Simulation summary

Compound  Symmetry  System  measured  Method  Remark  Result
HfSnGe2O8  Cmm2  -  -  DFT-HSE06  -  theoretical largest eigenvalue gap in the neighborhood of the Fermi level 3.693 eV; theoretical energy gap between occupied and unoccupied states 3.693 eV
TiGeO$_4$  Cmmm  (010) surface plane, 16.1 Å slab  -  DFT-PBEsol  -  avg. NN distance r$_{NN}$ 1.878 angstrom; slab thickness between the outermost nuclei 15.45 angstrom; minimum nearest-neighbour distance 1.804 angstrom
ordered Mo$_{0.75}$W$_{0.25}$Si$_2$  Immm  (010) surface plane, 7.8 Å slab  -  DFT-PBEsol  -  avg. NN distance r$_{NN}$ 2.522 angstrom; slab thickness between the outermost nuclei 6.292 angstrom; minimum nearest-neighbour distance 2.504 angstrom
HfZr$_2$CN$_2$  P$\bar{3}$m1  P at the C position (PC), 1/4 substitution  -  RPBE  -  DOS near E$_F$ (about ±0.4 eV) 0.301 states/eV per atom
Ge$_3$SnSi$_2$N$_8$  Pm  -  -  PBEsol+D3  doubtful  orientationally averaged effective hole mass (harmonic average) 1.756 m_0
ordered GeS$_{0.5}$Se$_{1.5}$  C2  neutral Se vacancy (VSe) (site 2 of 2), 48-atom host supercell  -  r²SCAN+rVV10  -  theoretical largest eigenvalue gap in the neighborhood of the Fermi level 1.489 eV; theoretical energy gap between occupied and unoccupied states 1.489 eV
Mg$_4$Sn$_2$SiGeN$_8$  P1  -  -  PET-OMat-S (machine-learned potential)  -  volume 12.9 A^3/atom
LaCu$_2$Si$_2$  I4/mmm  Co at the Cu position (CoCu), 1/10 substitution  -  DFT-PBE  -  DOS near E$_F$ (about ±0.4 eV) 0.367 states/eV per atom
SiGeN$_2$O  Cc  -  -  PBE+D3(BJ)  -  volume 12.9 A^3/atom
Li$_3$Cl$_2$Br  P3m1  -  -  PET-OMat-S (machine-learned potential)  -  elastic constant C$_{44}$ 7.36 GPa
Pd$_2$Zn  Pnma  -  -  DFT-PBEsol  -  DOS near E$_F$ (about ±0.4 eV) 0.340 states/eV per atom
Bi  -  (0001) film, about 8 Å thick  -  DFT-r2SCAN  doubtful  work function 4.25 eV
W$_2$Mo  Fmmm  -  -  DFT-PBEsol  -  volume 15.6 A^3/atom
L12-ordered CoPd$_3$  -  -  -  LDA (VWN)  doubtful  average electron speed at the Fermi level 2.167 10⁵ m/s
Si  -  (001) surface plane, 6.8 Å slab, dangling bonds saturated with H  bulk Si (Fd-3m): smallest direct gap = 3.45 eV (low temperature)  AM05  -  theoretical lowest direct band-gap energy E$_{dir}$ 1.608 eV
MgCdSTe  P3m1  (11-20) surface, 4.3 Å film  -  PBEsol+D3(BJ)  -  E$_{vac}$ − E$_{CBM}$ 3.35 eV
BaCa2NBi  P4/mmm  -  -  PBE+D4  doubtful: the cell and its end members may not have kept one structure  energy of mixing ΔE$_{mix}$ (reference states: Ba$_3$NBi and Ca$_3$NBi, both in space group Pm$\bar{3}$m) 89.54 meV per atom
IrPd$_2$Ni$_3$Si$_3$  Amm2  -  -  DFT-r2SCAN  -  heat of formation -0.59 eV atom⁻¹
InGa$_3$As$_3$Sb  Cm  C at the As position (CAs) (next to 2 Ga and 2 In), dopant: C, 8.33%  -  DFT-PBEsol  -  theoretical energy gap between occupied and unoccupied states 0.000 eV
Ag$_3$Al  Pmmn  (100) surface plane, 6.9 Å slab  -  DFT-PBEsol  -  surface energy σ 1.06 J m⁻²
FePd  R$\bar{3}$m  (11$\bar{2}$0) surface plane, 5.3 Å slab  -  DFT-PBE  -  total magnetic moment per atom 1.66 μ_B/atom
NbS$_2$  -  neutral S-on-Nb antisite (SNb) in a sheet, 36-atom host supercell  -  DFT-r2SCAN  doubtful  DOS near E$_F$ (about ±0.4 eV) 0.488 states/eV per atom
delta-GaSe  P6$_3$mc  nanosheet, 2-layer slab  GaSe (phase not stated): ionisation energy = 5.4 eV  PBE+D3(BJ)  -  ionization energy 5.48 eV
L12 AuCu3  Pm-3m  -  -  DFT-PBE  -  DOS near E$_F$ (about ±0.2 eV) 0.287 states/eV per atom